First-principles data

IrYB (P2₁/m)
functional: the learned potential PET-MAD, at its own relaxed structure and not DFT's
volume in a learned potential, at its own relaxed structure: 15.90 Å³ per atom
formation energy in a learned potential, at its own relaxed structures: -0.735 eV per atom
energy above rivals in a learned potential, at its own relaxed structures: 88 meV per atom

PdNiSi (Pnma)
functional: DFT (r2SCAN)
volume: 12.4 Å³/atom

SnGeC (C2/m)
functional: DFT (r2SCAN)
largest atomic moment: 0.16 μB
magnetisation: 0.00 T
size of the spin polarisation at Fermi level: 0.00 %
lead of parallel spins over the best other order: -8 meV per magnetic atom

SnPb₅O₈ (P2₁2₁2)
functional: r2SCAN+rVV10
volume: 17.6 Å³/atom